formula, space group, system, functional, result
Pt₂Al₃Si (platinum aluminum silicide), "P4/nmm, No. 129", -, r²SCAN, shear modulus 34 GPa; Young's modulus 94 GPa
ZrMnP2S, Pmmn, -, r2SCAN+rVV10, density 4.56 g/cm³; energy above competing phases 104 meV/atom; cohesive energy 4.96 eV/atom; states at Fermi level 0.08 per eV per atom
BiAsS₃, "P2₁/m, No. 11", -, r2SCAN+rVV10, net moment 0.00 μB per atom
NaAl(SeO4)2, C2/m, (001) surface, r²SCAN, surface energy 0.31 J/m²